Simulation summary

- chalcopyrite SnZnN2: r2SCAN average on-site force constant of Zn 145 N/m, average on-site force constant of Sn 360 N/m, average on-site force constant of N 247 N/m
- epsilon-Ti2N: r2SCAN average on-site force constant of Ti 232 N/m, average on-site force constant of N 253 N/m
- Fe2C2N3H3F5 (C2/c): r2SCAN average on-site force constant of Fe 241 N/m, average on-site force constant of C 903 N/m, average on-site force constant of N 709 N/m, average on-site force constant of H 241 N/m, average on-site force constant of F 96 N/m
- SbAsTeSe2 (R3m): r2SCAN+rVV10 average on-site force constant of Sb 79 N/m, average on-site force constant of As 67 N/m, average on-site force constant of Te 82 N/m, average on-site force constant of Se 68 N/m
- Al3AgAs2Se2 (P-4m2): r2SCAN average on-site force constant of Ag 47 N/m, average on-site force constant of Al 160 N/m, average on-site force constant of As 183 N/m, average on-site force constant of Se 126 N/m
- ZrPbO4 (I41md): r2SCAN average on-site force constant of Pb 321 N/m, average on-site force constant of Zr 277 N/m, average on-site force constant of O 172 N/m
- Sn5Se7 (C2/m): r2SCAN+rVV10 average on-site force constant of Sn 87 N/m, average on-site force constant of Se 77 N/m
- Heusler TiRu2Si: r2SCAN average on-site force constant of Ru 267 N/m, average on-site force constant of Ti 231 N/m, average on-site force constant of Si 153 N/m
- CuTm2B4O10 (P21/c): r2SCAN average on-site force constant of Tm 259 N/m, average on-site force constant of Cu 229 N/m, average on-site force constant of B 478 N/m, average on-site force constant of O 349 N/m
- CsCaCO3F (P-62m): r2SCAN average on-site force constant of Cs 51 N/m, average on-site force constant of Ca 130 N/m, average on-site force constant of C 893 N/m, average on-site force constant of O 378 N/m, average on-site force constant of F 58 N/m
- MgSrGe2O6 (C2/c): r2SCAN average on-site force constant of Sr 129 N/m, average on-site force constant of Mg 154 N/m, average on-site force constant of Ge 583 N/m, average on-site force constant of O 257 N/m
- CrGaF6 (R-3): r2SCAN+U average on-site force constant of Ga 356 N/m, average on-site force constant of Cr 446 N/m, average on-site force constant of F 157 N/m
- Ni5Si (Cmmm): r2SCAN average on-site force constant of Ni 174 N/m, average on-site force constant of Si 133 N/m
- PbZrO3 (R-3): r2SCAN+rVV10 average on-site force constant of Pb 130 N/m, average on-site force constant of Zr 342 N/m, average on-site force constant of O 164 N/m
- Ba2Se3 (Cmc21): r2SCAN+rVV10 average on-site force constant of Ba 65 N/m, average on-site force constant of Se 71 N/m
- InBiO3 (Pna21): r2SCAN average on-site force constant of Bi 192 N/m, average on-site force constant of In 248 N/m, average on-site force constant of O 147 N/m